Relaxed structures from a DFT study of the gas-phase abstraction MoI4 + CH3 → MoI3 + CH3I

They can include metastable forms and fragments. Learned potentials proposed many of the starting structures.

An intermediate (1 C, 3 H, 4 I and 1 Mo atoms, quartet), relaxed in ωB97X-D3(BJ):
9
pbc="F F F"
Mo 1.405 -1.26 0.213
I 3.939 -0.656 0.012
I -0.068 -1.689 2.311
I -0.178 -2.461 -1.462
I 0.861 1.292 -0.293
C -1.252 1.207 -0.206
H -1.511 0.858 0.799
H -1.626 2.218 -0.404
H -1.57 0.49 -0.97
